Within PBEsol+SOC, Au6In (space group R-3) is found to have a DOS near EF (about ±0.4 eV) of 0.315 states/eV per atom.
Ru2CoAl3 (space group I4/mmm) was studied in WC, where its DOS near EF (about ±0.4 eV) equals 0.721 states/eV per atom.